Calculated properties

(2 1 0) GaIn3P4 surface (#215); r2SCAN+rVV10; surface energy γ: 1.1 J/m2
MgCdSn2P4 (I-4), (103) surface; r2SCAN+rVV10 (remark: may be polar); surface energy γ: 1.0 J/m2
(1 1 2) Cu5Ni5Y2 surface (#47), spin-unpolarized; RPBE; surface energy γ: 1.5 J/m2
(1 0 -1) B2MgO5Zn surface (#2); r2SCAN; surface energy γ: 0.7 J/m2
(0 0 1) CSnTa3 surface (#63); r2SCAN; surface energy γ: 2.1 J/m2
AgMg4Ti5O16 (P1), (001) surface; r2SCAN (remark: may be polar); surface energy γ: 0.9 J/m2
(11-22) Co2O6Sb surface (#162); r2SCAN+rVV10; surface energy γ: 1.6 J/m2
(1 1 -1) Ba2CaO6U surface (#14); r2SCAN; surface energy γ: 0.9 J/m2
(0 1 0) As3KSi3 surface (#55); r2SCAN; surface energy γ: 0.3 J/m2
(1 0 0) AlGaSb2 surface (#115); r2SCAN; surface energy γ: 0.6 J/m2
(3 3 1) Li2PtSb surface (#216); r2SCAN+rVV10; surface energy γ: 0.9 J/m2
Tl2CdBr2Cl2 (Ama2), (211) surface; r2SCAN+rVV10 (remark: perhaps lowered by a distortion); surface energy γ: 0.3 J/m2